formula & system & method & remark & C 1s binding energy shift from the defect-free crystal in the initial-state approximation, for one atom 2.4 Å from the defect centre (lower value of 2 site types at this distance) [eV] & carbon 1s initial-state chemical shift in binding energy, referenced to the perfect lattice and averaged over the 2 atoms in the higher-valued of 2 distinct sets lying 2.4 Å from the centre of the defect [eV] & mean initial-state C 1s binding energy shift of 3 atoms at 3.3 Å from the defect centre, relative to the pristine crystal [eV] & initial-state ΔBE(C 1s) vs. defect-free crystal (single atom at r = 4.0 Å from defect center) [eV] & C 1s binding energy shift from the defect-free crystal in the initial-state approximation, for one atom 4.1 Å from the defect centre (lower value of 2 site types at this distance) [eV] & initial-state C 1s core-level binding energy shift relative to the pristine crystal for an atom 4.1 Å from the defect center (higher value of 2 inequivalent site types at that distance) [eV] \\
\hline
4H-silicon carbide & Cl dopant on a C site paired with an Al dopant on a Si site, 4H host, complex of charge 0 spanning the Si site (4 C atoms 1.89–1.90 Å away) and the C site (4 Si atoms 1.88–1.90 Å away) & r²SCAN & such values missed their lab check & -0.51 & -0.40 & 0.44 & 0.45 & 0.01 & 0.41 \\